| formula | system | method | remark | result |
|---|---|---|---|---|
| amorphous HfO2 with 6.7 OH per nm² | reaction HfCl4 → HfCl3* + Cl* at a full inhibitor layer of 1,2,4-triazole (bound by triazole + OH* → C2H2N3* + H2O; 4.2 per nm²), 1.19 nm² cell | rev-vdW-DF2//r2SCAN+rVV10 | not checked against measurements; one patch of a glass that a learned potential made | transition-state energy (relative to the separated reactants) 1.01 eV; activation barrier (from the adsorbed state) 2.26 eV; shift of the transition-state energy by the inhibitor (inhibited less uninhibited surface, each at its best site) 2.78 eV; reaction energy (from the separated reactants to the adsorbed products) 0.17 eV |
| 0.50 ML O/Mo(110) in the (2×1) phase (3-fold hollow sites) | HfCl4 adsorbed on a full inhibitor layer of aniline (bound by aniline → C6H6N* + ½ H2; 3.9 per nm²), less one molecule per cell,, lateral cell area 1.82 nm², under 10 Pa of gas | transition-state theory on r2SCAN+rVV10 | not checked against measurements; it binds more strongly between the inhibitors; rates may be too high at low temperature; with estimated vibrations | log10 of the equilibrium fractional coverage by the intact molecule, ignoring reactions (250 °C) -7.0 |
| wurtzite CoO(0001) with 5.7 bridging OH per nm² (a model of cobalt's native oxide), carrying the product of Ru(dmbd)(CO)3 → Ru(dmbd)(CO)2* + CO | reaction Ru(dmbd)(CO)2* + H2 → Ru(dmbd)(CO)(H2)* + CO, lateral cell area 1.40 nm², under 10 Pa of gas | transition-state theory on rev-vdW-DF2//r2SCAN+rVV10 | not checked against measurements; a higher saddle may lie on the way; a lower path may exist; other bonds change too; the ligand could probably leave far faster unaided; this method nearly closes the oxide's gap; with estimated vibrations | log10 of the net rate per site in s⁻¹, ignoring competing reactions (150 °C) -11.2; log10 of the net rate per site in s⁻¹, ignoring competing reactions (250 °C) -8.0; log10 of the net rate per site in s⁻¹, ignoring competing reactions (350 °C) -5.8; log10 of the net rate per site in s⁻¹, ignoring competing reactions (450 °C) -4.3 |
| amorphous SiO2 with 4.1 OH per 100 Å² of surface | reaction O-[C3H9Si]* + AlH3(NMe3) → O-AlH2(NMe3)* + [C3H9Si]H (AlH3(NMe3) = trihydrido(trimethylamine)aluminium) at a full inhibitor layer of (dimethylamino)trimethylsilane (bound by SiMe3(NMe2) + H* → SiC3H9* + C2H7N; 2.8 per nm²), less one molecule per cell,, simulation cell cross-section 1.45 nm² | HSE06-D3(BJ)//r2SCAN+rVV10 | not checked against measurements; from a constrained structure, not a true saddle; one patch of a glass that a learned potential made; the slab has a lower form | transition-state energy (relative to the separated reactants) 0.38 eV; activation barrier (from the adsorbed state) 1.06 eV |
| TiN(100) (clean surface) | reaction [C4H11O3Si]* + Mo(CO)6 → [C4H11O3Si]Mo(CO)5* + CO at a full inhibitor layer of butyltrihydroxysilane (bound by Si(nBu)(OH)3 → SiC4H11O3* + ½ H2; 5.6 per nm²), lateral cell area 1.78 nm², under 10 Pa of gas | transition-state theory on rev-vdW-DF2//r2SCAN+rVV10 | not checked against measurements; from a constrained structure, not a true saddle; the final products' energy is unknown; with estimated vibrations | log10 of the net rate per site in s⁻¹, ignoring competing reactions (150 °C) -79.7; log10 of the net rate per site in s⁻¹, ignoring competing reactions (250 °C) -64.9; log10 of the net rate per site in s⁻¹, ignoring competing reactions (350 °C) -54.7 |
| bare cubic-phase TaN(100) with a distortion | reaction Ru(dmbd)(CO)3 → C9H9O3Ru* + H* (by C-H scission, with the H going to the surface's N; Ru(dmbd)(CO)3 = tricarbonyl(2,3-dimethylbutadiene)ruthenium), simulation cell cross-section 1.54 nm² | optB88-vdW//r2SCAN+rVV10 | r2SCAN+rVV10 missed its lab check on barriers; a structure isn't fully relaxed; includes a rearrangement of the surface; its electronic state is in doubt; the adsorbed molecule has a nearly broken bond; the ideal slab's distortion is peculiar to this cell | activation barrier (from the adsorbed state) 1.88 eV |
| disordered RuO2 layer on Ru(0001), with 3.8 OH per nm² (a model of ruthenium's native oxide) | reaction Ru(tmm)(CO)3 → Ru(tmm)(CO)2* + CO (Ru(tmm)(CO)3 = tricarbonyl(trimethylenemethane)ruthenium) at a full inhibitor layer of acetylacetone (enol) (bound by Hacac + OH* → C5H7O2* + H2O; 2.5 per nm²), 1.57 nm² cell | rev-vdW-DF2//r2SCAN+rVV10 | not checked against measurements; from a constrained structure, not a true saddle; its electronic state is in doubt; one patch of a glass that a learned potential made; the constraint may raise the top; the true top may be higher | transition-state energy (relative to the separated reactants) 0.97 eV; activation barrier (from the adsorbed state) 1.80 eV; shift of the transition-state energy by the inhibitor (inhibited less uninhibited surface, each at its best site) 0.39 eV |
| Cl-passivated Si(100)-2×1 with each dimer atom bonded to one Cl | reaction Ru(PhEt)(Et-chd) → Ru(PhEt)* + Et-chd (Ru(PhEt)(Et-chd) = (1-ethyl-1,4-cyclohexadiene)(ethylbenzene)ruthenium), lateral cell area 1.18 nm², under 10 Pa of gas | transition-state theory on r2SCAN+rVV10 | this method missed its lab check on sticking probabilities; a lower path may exist; a spin crossing wasn't calculated; crowded by its periodic images | log10 of the reverse rate constant in s⁻¹ (250 °C) 7.7; log10 of the reaction probability per collision (250 °C) -16.4 |